- Sn7C (Pmm2), +1.5% uniaxial strain along [001]: SevenNet-l3i5 (machine-learned potential) cell volume per atom 30.1 Å^3/atom
- LuNi4Au (F-43m): r²SCAN+rVV10 density of states within about 0.2 eV of the Fermi energy 0.945 states/eV per atom
- LaZn$_3$Ga (I4mm, No. 107): r²SCAN+rVV10 cell volume per atom 19.2 Å^3/atom
- Cr$_7$Al$_2$ (P$\bar{3}$m1, No. 164): PET-OMat-S (machine-learned potential) lowest zone-centre optic mode frequency (negative when imaginary) 150.0 1/cm
- NbBiO$_5$ (P4/n, No. 85): RS-DDH calculated direct gap E$_g$,dir 2.266 eV
- MgCdZnSe$_3$ (Imm2, No. 44): optPBE-vdW cell volume per atom 27.0 Å^3/atom
- ordered Ba$_{0.25}$Ca$_{0.75}$Te (P4/mmm, No. 123): DFT-LDA cell volume per atom 33.1 Å^3/atom
- Pt$_3$SSe$_2$Te$_3$ (P3m1, No. 156), +1% uniaxial strain parallel to [1$\bar{1}$00]: HSE06+D3(BJ) calculated VBM–CBM gap 0.00 eV
- Li$_2$MgTiSe$_4$ (P2/m, No. 10): r²SCAN+rVV10 (remark: doubtful: it includes the strain energy of another functional's geometry) enthalpy of formation -1.37 eV/atom
- KBaHgSb (F$\bar{4}$3m, No. 216): GGA-PBEsol calculated direct gap E$_g$,dir 1.151 eV
- ordered Ga$_{0.5}$Al$_{0.5}$BN$_2$ (Cm, No. 8): PET-MAD-S 1.6 (machine-learned potential) lowest zone-centre optic mode frequency (negative when imaginary) 203.2 1/cm
- ZrVN$_2$ (Pmma, No. 51), cell parameters taken from ZrTiN$_2$: DFT-LDA density of states within about 0.2 eV of the Fermi energy 0.726 states/eV per atom, spin polarization near the Fermi level 2.78 %, maximum local spin moment 0.283 μ_B
- CaP$_4$ (P2$_1$/c, No. 14): GGA-PBEsol Hill shear modulus 22.19 GPa, E$_{Hill}$ 58.17 GPa, Hill-averaged Poisson ratio 0.310, v$_L$ (polycrystal) 5.789 km s⁻¹, aggregate shear-wave velocity V$_S$ 3.035 km s⁻¹
- Li2PtIn (F-43m): HSE enthalpy of formation -0.64 eV/atom
- In2C3 (C2/m): r²SCAN (remark: without LO-TO splitting) ω$_{max}$(Γ) 1747 1/cm
- Cd$_3$Al$_3$Bi$_3$SeS$_2$ (Cm, No. 8): GGA-PBEsol enthalpy of formation -0.29 eV/atom
- Ag$_3$SnF$_7$ (Cm, No. 8), at 8 GPa: HSE calculated VBM–CBM gap 2.40 eV
- Ga7P3As4 (R3m): r²SCAN cell volume per atom 21.6 Å^3/atom
- ordered NbW$_{0.5}$Mo$_{4.5}$ (Immm, No. 71): r²SCAN density ρ 10.66 g/cm3, average nearest-neighbour interatomic distance 2.731 Å, a-axis length 4.487 Å, lattice parameter b 8.985 Å, c 9.525 Å, average distance between Nb and its 8 nearest neighbours 2.763 Å
- V$_2$MnFeRu$_4$ (I4/mmm, No. 139): r²SCAN+rVV10 cell volume per atom 13.2 Å^3/atom
- Zr$_2$MoRh (P4/mmm, No. 123): r²SCAN enthalpy of formation -0.47 eV/atom
- ordered W$_{0.75}$Mo$_{0.25}$Se$_2$ (P$\bar{6}$m2, No. 187), (0001) biaxial strain, ε = -1.2%: rVV10 calculated VBM–CBM gap 0.89 eV
- Nb$_2$Ta (C2/m, No. 12): HSE density of states within about 0.2 eV of the Fermi energy 1.198 states/eV per atom, mean Fermi velocity ⟨v$_F$⟩ 5.413 10⁵ m/s, Hill shear modulus 44.18 GPa, E$_{Hill}$ 123.0 GPa, Hill-averaged Poisson ratio 0.392, v$_L$ (polycrystal) 4.678 km s⁻¹
- AgCl (P63/mmc): HISS calculated VBM–CBM gap 3.05 eV [experimental value: AgCl (rock-salt, Fm-3m): band gap = 3.2 eV (300 K, indirect)]
- ZrPt$_2$ (Immm, No. 71), cell parameters taken from NbPt$_2$: r²SCAN+SOC density of states within about 0.2 eV of the Fermi energy 0.473 states/eV per atom, mean Fermi velocity ⟨v$_F$⟩ 6.094 10⁵ m/s
- Li$_2$MgGeTe$_4$ (I$\bar{4}$, No. 82), (001) biaxial strain, ε = +2%: r²SCAN (remark: without LO-TO splitting) ω$_{max}$(Γ) 323 1/cm
- ordered Ta$_{0.5}$Nb$_{0.5}$C (P$\bar{6}$, No. 174): SOGGA cell volume per atom 11.8 Å^3/atom
- Ir$_4$Ga$_3$Zn (P4/mmm, No. 123): GGA-PBEsol bulk elastic modulus 245 GPa
- SrLaPd$_6$Au$_4$ (Immm, No. 71): r²SCAN cell volume per atom 19.6 Å^3/atom
- FeCoB$_2$ (Imm2, No. 44), cell parameters taken from FeRuB$_2$: GGA-PBEsol average nearest-neighbour interatomic distance 1.924 Å, average nearest-neighbor distance at the 6-coordinate Co site 2.109 Å
- AgCu$_2$SbS$_4$ (I$\bar{4}$2m, No. 121): GGA-PBEsol a-axis length 5.498 Å, c 10.72 Å, density ρ 4.971 g/cm3, average nearest-neighbour interatomic distance 2.317 Å
- D022 VNi$_3$, +2.25% [100]/[001] shear strain: WC density of states within about 0.2 eV of the Fermi energy 0.671 states/eV per atom, mean Fermi velocity ⟨v$_F$⟩ 2.709 10⁵ m/s